Crystal; Symmetry; Case; Theory; Remark; Result
Pd2SiGe; Pmc21, No. 26; (010) face, 6.2-Å-thick slab; BLYP; doubtful: it includes the strain energy of another functional's geometry; γ_surf 0.90 J m⁻²
CdSbS2Br; C2/m, No. 12; neutral Br vacancy, supercell of 30 atoms; r2SCAN+D4; -; "theoretical largest spacing between adjacent energy levels near the Fermi level 1.823 eV; theoretical E_gap (HOMO-LUMO) 0.000 eV"